| formula | space group | system | theory | remark | result |
|---|---|---|---|---|---|
| CaSn2Se3 | P-3m1, #164 | - | PBEsol | doubtful: the gap is so narrow that the bands may be inverted | hole mass (harmonic mean over directions) 0.133 m_e |
| Ca4BiS2Br | I4/mmm, #139 | - | BEEF-vdW | - | hole mass (harmonic mean over directions) 0.427 m_e; shear modulus (Hill average) 26.14 GPa; Young's modulus (Hill average) 64.05 GPa; elastic constant C11 88.49 GPa; elastic constant C12 16.48 GPa; elastic constant C13 15.92 GPa |
| PbSb2O6-type CaSb2O6 | P-31m | -4.5% biaxial strain in the (0001) plane | mBJ | doubtful | hole mass (harmonic mean over directions) 2.563 m_e |
| Ta3NbNi4Ga4 | P-43m | - | PBEsol | doubtful: the gap is so narrow that the bands may be inverted | hole mass (harmonic mean over directions) 0.189 m_e |
| KScIn2I5Cl | P1, #1 | - | PBEsol | doubtful | hole mass (harmonic mean over directions) 1.183 m_e |
| LaHfTaO6 | P42nm, #102 | - | r2SCAN+D3(BJ)-ATM | - | hole mass (harmonic mean over directions) 4.536 m_e |
| ordered Zn0.5Hg0.5Se | Cm, #8 | - | mBJ | - | hole mass (harmonic mean over directions) 0.295 m_e |
| Na2MgZrSe4 | P2/m | - | rSCAN | - | hole mass (harmonic mean over directions) 0.479 m_e |
| Li2BaTiO4 | I-42m, #121 | - | PBEsol+U | - | hole mass (harmonic mean over directions) 1.277 m_e; shear modulus (Hill average) 32.36 GPa; Young's modulus (Hill average) 85.48 GPa; elastic constant C11 143.9 GPa; elastic constant C12 62.10 GPa |
| Hg2Cd4SeTe5 | P3m1, #156 | - | r²SCAN | - | hole mass (harmonic mean over directions) 0.104 m_e |
| ordered AgBr0.2I0.8 | I4/mmm, #139 | - | PBEsol+D3(BJ) | - | hole mass (harmonic mean over directions) 0.449 m_e |
| Mg2CuGaSe4 | I-42m | - | BEEF-vdW | - | hole mass (harmonic mean over directions) 0.551 m_e |